When a neutral rhodium antisite on the antimony site (site 2 of 3) in tetragonal AgRh₃Sr₂Sb₄ in P-4m2, tetragonal (30-atom cell, from the pure elements) is calculated with PET-MAD-S 1.6 (machine-learned potential), the defect formation enthalpy ΔH_f is 1.51 eV.

When a neutral gallium antisite on the phosphorus site (next to 4 Ga) in orthorhombic Ga₄InP₄Sb in Imm2, orthorhombic (30-atom cell, from the pure elements) is calculated with r2SCAN+D4, the defect formation enthalpy ΔH_f is 2.32 eV.